First-principles data

m-zirconium oxide, ruthenium at the zirconium position, charge +2, spin 1, about C1 symmetry, nucleus: O with 1 Ru at 2.03 Å and 3 Zr at 2.23 to 2.40 Å, 2.03 Å from the atom with the most spin
functional: r2SCAN on HSE06 geometries
remark: the ground state is unsure; in a test radical the isotropic part was over 25% off the all-electron value
¹⁷O A_iso: -8.49 MHz
uniaxial hyperfine constant b of the oxygen-17 nucleus (A∥ = a + 2b): 5.14 MHz

iridium (space group Fm-3m, no. 225), calcium diffusion by exchange with a vacancy, on Ir's site, paired with a vacancy of Ir
functional: r²SCAN
remark: not checked against measurements
migration energy for three-dimensional diffusion: 2.48 eV
highest transition-state energy among the impurity hops, referenced to the ground-state impurity–vacancy complex: 0.66 eV
impurity–vacancy binding energy (positive if attractive): 0.36 eV

3C-SiC (space group F-43m), V migration by the interstitial mechanism, path: the lowest for long-range travel, charge +2
functional: GGA-PBEsol
remark: a change of spin could lower the barrier; a rival form or path lies close; not checked against measurements
volume of migration, defined as +∂Em/∂p: 2.2 Å3
strain derivative of the migration barrier for biaxial strain in the (001) plane (tensile positive), minimum over orientations: -121 meV/%
rate of change of the diffusion barrier with equibiaxial tensile strain in the (001) plane, highest value over orientations: 26 meV/%
minimum strain derivative of the migration barrier over orientations, uniaxial stress along [110] (tensile strain positive): -132 meV/%
maximum strain derivative of the migration barrier over orientations, uniaxial stress along [110] (tensile strain positive): 107 meV/%

amorphous Si3N4 surface with F and NH densities of 4.3 and 4.3 nm⁻², respectively, W atom (bonded to 6 F, and to N of the surface) of intact adsorbed WF6, coverage 0.86 per nm²
functional: r2SCAN ΔSCF on r2SCAN+rVV10 geometries
remark: its lab check passed, but had no case like this; one small patch, and a learned potential made the glass; the surface is metastable, as it has a lower form; its calibration, in a metal, may not carry over; at best metastable, as a reacted form is lower; less sure, as electrons probably drifted into a level that the hole pulls down; functionals disagree widely; less sure for a transition metal in a compound
W 4f7/2 BE (vs. E_vac of the adsorbate-free surface, one-point calibration to experiment): 42.76 eV

the gas-phase dissociation GeCl3(O2CH) → GeCl3 + O2CH
functional: CCSD(T)//ωB97X-D3(BJ)
remark: not checked against measurements
BDE at 0 K: 4.05 eV

wurtzite gallium(III) nitride (space group P6_3mc, no. 186), complex of germanium at the gallium position and the nitrogen self-interstitial, charge +1, spin 1/2, about C1 symmetry, nucleus: Ga with 4 N at 1.90 to 1.93 Å, 1.9 Å from the atom with the most spin
functional: HSE
remark: the isotropic part lacks core polarization
isotropic hyperfine parameter a(⁶⁹Ga): 3.83 MHz
b(⁶⁹Ga) (axial hf term, A∥ = a + 2b): 8.77 MHz

clean (100) surface of germanium with p(2×2) ordering of buckled dimers, C atom (in C9H17N2Zr; bonded to 3 H and N; one of 4 alike) of the adsorbed product of the step ZrCp(NMe2)3 → Zr(C5H5)(NMe2)2* + NMe2*, coverage 0.78 per nm²
functional: r2SCAN+rVV10
remark: the product may have lower forms
shortest C–H bond: 1.09 angstrom
largest bonded C–H distance: 1.10 angstrom
C–N bond length: 1.47 angstrom
vertical offset Δz from the highest non-H atom of the pre-adsorption surface: 2.2 angstrom

the reaction CH3C(C)NCCH2* → CH3CC* + CH2CN* on Al/Cu-terminated η2-CuAl(001) (axes b < c < a)
functional: optB88-vdW//rev-vdW-DF2
remark: not checked against measurements
reaction energy for separately adsorbed reactants and products: -0.02 eV

Al(N(CH3)2)(CH3)2(ads) on Al-terminated ZrAl3(110) in the D0₂₃ structure
functional: r2SCAN+rVV10//rev-vdW-DF2
remark: the same calculation in rev-vdW-DF2 missed its lab check; some starts fell apart, so it may be short-lived
adsorption energy ΔE_ads (exothermic negative): -2.22 eV
formation energy taking Al(s), CH4(g), NH3(g) and H2(g) as the reference states: 1.00 eV

amorphous Ga2O3 (a-Ga2O3), O atom (bonded to 3 Ga; 3.44 Å from the defect) at an O vacancy holding two H (charge 0; as two H on metals; the missing O was bonded to 3 Ga; nearest metals Ga at 1.7 Å, Ga at 2.1 Å, Ga at 2.9 Å, Ga at 3.2 Å and Ga at 3.5 Å)
functional: r²SCAN
remark: such values missed their lab check; a learned potential made the glass
¹⁷O quadrupolar coupling constant C_Q: 5.93 MHz
quadrupolar asymmetry: 0.48

tetragonal strontium titanium oxide, complex of fluorine at the oxygen position and magnesium at the titanium position, charge 0, spin 1/2, on the O site with 4 Sr and 2 Ti at a mean 2.49 Å, about C1 symmetry, nucleus: Ti with 6 O at 1.85 to 2.09 Å, 2.02 Å from the atom with the most spin
functional: HSE
remark: this charge is never the stable one; some of the distortion may be the host's own
smallest-magnitude principal value of the ⁴⁷Ti hyperfine tensor: 3.28 MHz
⁴⁷Ti hyperfine matrix eigenvalue with the second-largest absolute value: 4.00 MHz
⁴⁷Ti hyperfine matrix eigenvalue with the largest absolute value: 4.26 MHz
core-polarization contribution to the ⁴⁷Ti isotropic hyperfine coupling: -1.57 MHz

aqueous cleavage of the Si-O bond of Si(OSiH3)2(O⁻)-OSiH3 (a cluster model of SiO2 in an alkali) by acid hydrolysis with H3O⁺, 3 further explicit waters, etchant at 1 mol/L, associative path
functional: ωB97M-V/SMD//B3LYP-D4
remark: this method missed its lab check
gas-phase electronic energy term in the Gibbs free energy barrier ΔG‡ at 25 °C: 61.4 kJ/mol
solvation contribution to the Gibbs free energy of activation (implicit solvent, 25 °C): -15.5 kJ/mol
zero-point correction to the Gibbs free energy barrier at 25 °C: 7.7 kJ/mol
thermal enthalpy component of the free energy barrier at 25 °C: -8.5 kJ/mol
-TΔS term in the Gibbs free energy barrier at 25 °C: 21.1 kJ/mol

amorphous InGaZnO4 with 6.9 OH/nm², band of the O-H stretch of hydrogen-bonded OH bonded to Ga and In (one mode per cell) at the reacting site after the step O-H* + AlMe3 → O-AlMe2* + CH4, 1.2 nm² cell
functional: GGA-PBEsol
remark: not checked against measurements; one small patch, and a learned potential made the glass; the product may have lower forms; rough, from few k-points
IR intensity per cell summed over both in-plane directions: 2200 km/mol

sapphire (aluminium oxide), complex of nitrogen at the oxygen position and yttrium at the aluminum position, in its lowest form at each charge
functional: HSE
remark: the pair may not be bound; not checked against measurements
relaxation volume (charge state -1, electron reservoir at the VBM): 16.5 Å3
relaxation volume at charge -1, Fermi level at the bottom of the conduction band: 8.3 Å3
slope of defect formation energy vs. (001) biaxial tensile strain, charge state -1, Fermi level at VBM: -599 meV/%
lowest slope of formation energy vs. tensile strain among defect orientations, uniaxial stress along [100], charge -1, Fermi level at the valence band maximum: -216 meV/%
max. dE_f/dε over orientations (uniaxial stress ∥ [100], tensile ε > 0, q = -1, EF = E_VBM): -201 meV/%

substitutional N on the O site plus added H near the a-SiO2/a-InGaZnO4 heterointerface (interface model 2), 3.5 Å into the amorphous InGaZnO4 from interface 2
functional: HISS
remark: one site in one model; a metastable level in HSE06; the passivant doesn't stay bonded at the defect; includes a wider rearrangement of the stack; its depth differs with its charge; the same calculation in HSE06 missed its lab check
Et − Ev (+3/+2), a-InGaZnO4: 2.52 eV

amorphous Ga-Zn oxide (Ga:Zn = 5:1), Ga atom (neighbours O at 1.90, 1.92, 2.00 and 2.00 Å; H at 1.61 Å; nearest metal Ga at 2.93 Å; 1.61 Å from the defect) at an O vacancy with one H 2.1 Å away (charge -1; as H on metal; the missing O was bonded to 3 Ga; the metals nearest to the vacant site are Ga at 1.5 Å, Ga at 1.6 Å, Ga at 2.1 Å, Ga at 3.2 Å and Zn at 3.3 Å)
functional: r²SCAN
remark: such values missed their lab check; a learned potential made the glass; metals trap two of the electrons
⁷¹Ga C_Q: -22.6 MHz
quadrupolar asymmetry: 0.88

ordered AlSb0.75As0.25 (space group P-43m, no. 215), carbon interstitial, an ordered alloy, with the pure elements as reservoirs
functional: HSE
remark: a lower state may be missing; not checked against measurements
formation energy (EF = Eg/2): 4.16 eV
stable charge state q at midgap EF: 0.00 e
formation energy (charge +1, Fermi level at VBM): 3.88 eV
formation energy (charge 0, Fermi level at VBM): 4.16 eV
formation energy (charge -1, Fermi level at VBM): 5.02 eV
formation energy (charge -2, Fermi level at VBM): 6.13 eV

ZrC (space group Fm-3m), Zn on Zr's site, rich limits set by the pure elements or spontaneous vacancies, ignoring other compounds
functional: RPBE on r2SCAN geometries
remark: not checked against measurements
solution energy of Zn under Zr-rich conditions, relative to bulk Zn: 5.27 eV
solution energy of Zn under C-rich conditions, relative to bulk Zn: 4.39 eV

clean Al(111), ordered monolayer of the thiol C12H10S (R-SH → RS* + ½ H2, R = biphenyl-4-yl), 3.63 molecules per nm², 1 per cell
functional: BEEF-vdW on rev-vdW-DF2 geometries
remark: not checked against measurements
substrate work function before coating: 4.29 eV

Si3H8* dissociation into SiH3SiHSiH3* and H* on the Si-terminated (112) surface of tetragonal MoSi2 with 5.6 preadsorbed I atoms per nm², 1.24 nm² cell
functional: RPBE//rev-vdW-DF2
remark: the surface itself rearranges; the layer rearranges into a higher form than its reference, and a lower one may exist; the barrier may be far too high, as the path may not begin at the reactant's lowest pose; the search may have missed a lower arrangement of the layer
Ea of the reverse step, with the products adsorbed apart as the reference: 1.29 eV

Si–H bond-breaking reaction of silicon with HF in aqueous media (cluster model: Si(SiH3)3–H), no further explicit waters, etchant at 1 mol/L, direct path with no adduct
functional: r2SCAN-D4/SMD//B3LYP-D4
remark: this method missed its lab check; the change with temperature is unreliable
log10(k_Eyring/s⁻¹) per bond at 80 °C with 1 mol/L etchant: -12.1

trigonal LN, iron at the lithium position, in the growth that favours it most, with chemical potentials relative to the elements of 0 eV for Fe and -2.33 eV for Li
functional: r2SCAN with HSE06 band edges
remark: not checked against measurements
formation energy (charge +6, Fermi level at VBM): -10.94 eV
formation energy (charge +4, Fermi level at VBM): -9.86 eV
formation energy (charge +3, Fermi level at VBM): -8.29 eV
formation energy (charge +2, Fermi level at VBM): -6.80 eV
formation energy (charge +1, Fermi level at VBM): -3.48 eV
formation energy (charge 0, Fermi level at VBM): 0.80 eV

titanium silicocarbide (space group P6_3/mmc, no. 194), tantalum diffusion by exchange with a vacancy, starting from Ta on Si's site and a vacancy of Si, whose lowest pair has Ta moved to Ti's site
functional: optB86b-vdW on r2SCAN geometries
remark: not checked against measurements; activation energies built on it missed their lab check
barrier to migration parallel to the (001) plane: 1.05 eV
highest transition-state energy among the impurity hops, referenced to the ground-state impurity–vacancy complex: 1.05 eV

surface-fluorinated bixbyite In2O3(111) (3.4 F_br/nm²), O atom (in C5H7O2; bonded to C, and to In of the surface; one of 2 alike) of reacted acetylacetone (enol) (split into C5H7O2 (on In) and H (on O)), coverage 0.56 per nm²
functional: PBEsol ΔSCF on r2SCAN+rVV10 geometries
remark: not checked against measurements; other products may be lower
O 1s binding energy minus that of O bonded to C in gaseous acetylacetone: -0.42 eV

non-crystalline Ga-Zn oxide of metal composition Ga:Zn = 2:1, O atom (bonded to 1 Ga and 2 Zn; 3.81 Å from the defect) at interstitial H (charge -1; as a hydroxyl; nearest metals Ga at 2.4 Å, Zn at 2.5 Å, Zn at 2.6 Å, Zn at 2.6 Å and Ga at 2.7 Å)
functional: r²SCAN
remark: not checked against measurements; a learned potential made the glass; metals trap two of the electrons; includes a lasting rearrangement of the glass; without the cell's charged background, about 0.2 eV higher per unit of positive charge; with the core hole its sign may differ
initial-state O 1s core-level binding energy shift relative to the O average in the defect-free film: -0.09 eV
initial-state contribution to the O 1s binding energy shift, referenced to the same atom with no defect present: 0.30 eV

amorphous HfO2 on amorphous In2O3, Hf atom (bonded to 5 O at 2.03 to 2.37 Å and 1 N at 2.12 Å; bonded to the added N; 0.5 Å into the amorphous HfO2 from the interface) at an O vacancy with added N (charge -1; at the interface) in a stack
functional: HSE
remark: one small model of the interface
ground-state intrinsic atomic orbital charge q_IAO of Hf: 1.58 e

bare β-Mo2N(001), ordered monolayer of the carboxylic acid C7H6O2 (R-COOH → RCOO* + ½ H2, R = phenyl), 3.69 molecules per nm², 2 per cell
functional: rev-vdW-DF2
remark: not checked against measurements; r2SCAN+rVV10's magnetism here may be an artefact
substrate work function before coating: 4.14 eV

Fe_2 on clean rutile TiO2(110), lowest flat-lying form
functional: r2SCAN+rVV10
remark: depends on the slab's thickness
minimum Fe-Fe interatomic distance in the cluster: 2.76 angstrom
closest contact with a surface O atom: 1.98 angstrom
net Bader charge of the cluster: 1.25 e
ms of the cluster (Hirshfeld, net): 6.8 Bohr magnetons
cluster–substrate binding energy excluding the relaxation of the detached cluster (positive = bound): 4.84 eV

the reaction Al(iPr-amd)(CH3)* → Al(iPr-amd)* + CH3* on Al-terminated Ni2Al3(10-11), iPr-amd: N,N'-diisopropylacetamidinate
functional: r2SCAN+rVV10//rev-vdW-DF2
remark: this method puts whole depositions too far uphill
reaction energy for separately adsorbed reactants and products: 0.46 eV

tungstic oxide (space group P2_1/c, no. 14), selenium at the oxygen position, on the 4e site with 2 W neighbours at a mean 1.97 Å
functional: r2SCAN with HSE06 band edges
remark: a lower state may be missing; not converged with the cell's size; a charge may not be stable; the host's gap is unsure
ε(4+/2+) − Ev: 2.31 eV
Ec − ε(4+/2+): 0.80 eV

additional Cl atom in a-Ru37Ta37N26, mean over cells, without zero-point energy
functional: RPBE on rescaled r2SCAN geometries
remark: not checked against measurements; an unconverged hop may be higher; leaves out a cell with no converged saddle; for H in metallic glasses such barriers are mostly above the measured ones; a learned potential made the glass
per-atom activation energy of the permeation coefficient with Cl2 gas as the reference state: 3.96 eV

H interstitial in an amorphous In-Ti mixed oxide (In:Ti = 5:1 by moles of metal), 155-atom sample no. 2
functional: HSE06 (relaxed in HSE06) + transition-state theory with r2SCAN prefactors
remark: a learned potential made the glass; the activation energy is too high, to judge by measurements on In-Ga-Zn oxides
diffusion activation energy of the defect (charge state +1, 100–400 °C): 1.54 eV
log10 of the pre-exponential factor of the diffusion coefficient in cm²/s, q = +1, from 100 to 400 °C: -0.3